First-principles data

β-copper(I) selenide was studied in DFT (r2SCAN), where its energy of formation equals 0.0 eV per atom. In experiments on it, the formation enthalpy is -55 kJ/mol, or -0.19 eV/atom (α cubic).

Within DD-r²SCANH, BeSO4 (beryllium sulfate) (No. 82) is found to have a calculated band gap of 12.1 eV.

SrBr2 (strontium bromide) (No. 61) was studied in r²SCAN+U, at the ground state's structure, where its estimated depth of Eu²⁺'s 5d level below the conduction band equals 1.12 eV.

the Hf2Pd (001) surface (No. 139) was studied in DFT (PBE), where its work function equals 4.4 eV.

Within r²SCAN+D4, AlSb (F-43m) is found to have a net moment of 0.0 μB per atom.

Within DFT (PBE), the (10-10) surface of BaHfSe3 (P63/mmc) is found to have a surface energy of 0.2 J/m².

Within r²SCAN+rVV10, Ca3AsBr3 (No. 221) is found to have a volume of 29 Å³ per atom.

the ZrMoP (11-21) surface (No. 189) was studied in PET-MAD, where its transition-state energy for splitting N2 by a learned potential, which relaxed the structures equals -0.99 eV, its adsorption energy of whole N2 by a learned potential, which relaxed the structures equals -1.77 eV and its energy of N2's fragments side by side by a learned potential, which relaxed the structures equals -1.94 eV.

Within DFT (r2SCAN), Cu3CdZnIn (Pmma) is found to have an energy of formation of -0.1 eV per atom.

Mg2ZnO3 (No. 164) was studied in DFT (r2SCAN), where its Debye mean of the sound speeds equals 5.16 km/s, its highest sound speed in any direction equals 8.61 km/s, its lowest sound speed in any direction equals 3.90 km/s, its acoustic impedance of a polycrystal equals 38.6 MRayl and its least lattice thermal conductivity at 300 K by Cahill's model equals 1.57 W/(m K).

Within HSE06+D3, Be2TeSe (No. 115) is found to have a volume of 19 Å³ per atom.

the LiMgF3 (01-12) surface (No. 148) was studied in DFT (r2SCAN), where its ionization potential equals 8.4 eV.

Within DFT (r2SCAN), Li2PdH2 (No. 139) is found to have a volume of 10 Å³ per atom.

LiYTe2 (P3m1) was studied in r²SCAN+rVV10, where its density equals 4.67 g/cm³ and its cohesive energy equals 4.24 eV/atom.

CaBi2ZrO6 (No. 14) was studied in DFT (r2SCAN), where its density equals 7.44 g/cm³, its energy above competing phases equals 36 meV/atom and its cohesive energy equals 5.34 eV/atom.

the Li4PtIn (11-20) surface (No. 191) was studied in DFT (r2SCAN), where its surface energy equals 0.8 J/m².